According to DFT-PBEsol, Al3AsSb2 (I-4m2, no. 119) has a computed band gap of 0.89 eV.
According to DD-RSH-CAM, CaS3Sr2 (P-3m1, no. 164) has a computed band gap of 4.04 eV.
At the r2SCAN+SOC level, Al2Co2NiPt (P4mm, no. 99) shows a computed band gap of 0.00 eV.
According to GAM, ordered AlAs0.5Sb0.5 (P-4m2, no. 115) has a computed band gap of 0.77 eV.
According to HISS, ordered W1.5Mo3.5Ta (Immm, no. 71) has a computed band gap of 0.00 eV.
According to DD-RSH-CAM, Cl8HfTh (I-4m2, no. 119) ((110) plane strained biaxially by +1.5%, remaining dimensions unchanged) has a computed band gap of 5.83 eV.
According to DFT-HSE06, Si2N2O (Cmc21) has a computed band gap of 6.64 eV.
According to DFT-PBEsol, MgPb4SeTe4 (C2/m, no. 12) has a computed band gap of 0.71 eV.